Computed values

## Ti2Pd3Te8Se2 [No. 156], neutral tellurium-on-palladium antisite (Te_Pd) (site 3 of 3), 45-atom cell
r2SCAN+D3(BJ) results
avg. 1NN radial relaxation around the defect (+ outward, − inward): 0.248 Å
maximum host-atom displacement: 0.271 Å

## LiFeHf2O6 [No. 146]
r2SCAN results
G_Hill: 67.66 GPa
modulus of elasticity (Hill average): 175.8 GPa
elastic stiffness coefficient c11: 271.8 GPa
elastic stiffness coefficient c12: 122.5 GPa
elastic stiffness coefficient c13: 76.85 GPa
elastic stiffness coefficient c33: 229.2 GPa

## K2Li4SbAs [No. 25]
LDA results
average volume per atom: 23.4 Å3/atom

## Ti2CF2 [P-3m1]
rMS-RPBEl results
density of states within about 0.4 eV of the Fermi energy: 0.334 states/eV per atom

## Ba2Ga3Sn [No. 25], neutral vacant barium site (Va_Ba) (next to 10 Ga and 2 Sn), 24-atom cell, from the pure elements
PBEsol results
defect formation enthalpy ΔH_f: 3.02 eV

## ZnSb2 [P43212], (001) surface, 10.5 Å film
HSE06 results
E_surf: 0.27 J/m^2

## Ti3Fe3AsP2 [No. 189]
mBEEF results
density of states within about 0.4 eV of the Fermi energy: 0.598 states/eV per atom
alloy formation enthalpy from the P-62m parent compounds TiFeP and TiFeAs: 1.134 meV atom⁻¹

## Sr2Si2S3O3 [Fmmm]
r2SCAN results
average distance between S and its 2 nearest neighbours: 2.392 Å

## SrZrPdTe3 [No. 11], tin atom occupying a palladium lattice site (Sn_Pd), 1 in 4
LDA results
calculated energy separation between the highest filled and lowest empty states: 0.000 eV

## Cu3AsS4 [No. 215], lead atom occupying an arsenic lattice site (Pb_As), 1 in 4
vdW-DF-cx results
density of states within about 0.4 eV of the Fermi energy: 0.400 states/eV per atom

## AgPS4 [No. 2], selenium atom occupying a phosphorus lattice site (Se_P), 1 in 6
HSE06+D3(BJ) results
calculated maximum bandgap in the neighbourhood of the Fermi energy: 0.717 eV
calculated energy separation between the highest filled and lowest empty states: 0.000 eV

## Sc3RhCo2Ge3(010) surface [No. 38], 11.0 Å film
HISS results
remark: doubtful: it includes the strain energy of another functional's geometry
E_surf: 2.26 J/m^2